Simulation summary

Q: What does DFT (PBEsol) give for YIrAl (P-62m)?
A: The formation energy from the elements is -0.90 eV atom⁻¹.

Q: What does HSE06 hybrid DFT give for K2SnAs2 (Ibam)?
A: The computed energy band gap is 1.64 eV.

Task: estimate the r2SCAN meta-GGA result for PdPt2Si4 (R-3m) (-1.6% equibiaxial strain in (0001)).
Answer: lattice strain perpendicular to the (0001) planes 1.029 %

Task: estimate the r2SCAN meta-GGA result for TiTa2W6 (P-31m).
Answer: theoretical density 17.09 g/cm3, ⟨d_NN⟩ 2.739 angstrom, cell parameter a 7.796 angstrom, c-axis lattice parameter 2.794 angstrom and average nearest-neighbor distance at the 14-coordinate W site 2.954 angstrom

Q: What does SevenNet-l3i5 (machine-learned potential) give for MgSc2SnO6 (R3)?
A: The bulk modulus B_0 is 155 GPa.

Task: estimate the PET-OMAD-S (machine-learned potential) result for stannite-type Cu2ZnGeTe4 (strained +2.25% in shear between [001] and [100]).
Answer: elastic strain energy 1.329 meV atom⁻¹ and shear stress τ 0.697 GPa

Q: What does B3PW91 give for Ga3AlPAs3 (P3m1) ((10-10)-plane biaxial strain: +2%, cell clamped out of plane)?
A: The computed lowest direct bandgap is 1.783 eV.

Task: estimate the DFT (PBEsol) result for Au4BSi (C2/m).
Answer: formation energy from the elements 0.27 eV atom⁻¹

Q: What does mBEEF give for Mg2In4AlZnSn4 (I222) (-1.5% equibiaxial strain in (010))?
A: The computed energy band gap is 0.00 eV.

Task: estimate the r2SCAN meta-GGA result for YTlSe2 (R-3m).
Answer: atomic volume 29.1 Å³/atom

Q: What does DFT (PBEsol) give for Mn4CoPtNi4 (P4/m) (+3% biaxial strain in the (001) plane) (remark: not the ground state)?
A: The cell parameter a is 5.902 angstrom, the c-axis lattice parameter is 3.425 angstrom, the theoretical density is 9.860 g/cm3, the ⟨d_NN⟩ is 2.466 angstrom, the smallest first-neighbour distance of cobalt is 2.504 angstrom and the maximum first-shell Co–neighbour separation r_max is 2.509 angstrom.

Q: What does r2SCAN meta-GGA give for NaNiF3 (Pm-3m)?
A: The formation energy from the elements is -2.53 eV atom⁻¹.